Calculated properties

Formula, Symmetry, System, Functional, Substitution energy E_sub [eV]
orthorhombic SrNiAl2, Cmcm, "Sn_Al defect, 1 in 16", HSE06, -0.16
cubic V3Co, Pm-3n, "Ca_V defect, 1 in 24", BEEF-vdW, 3.89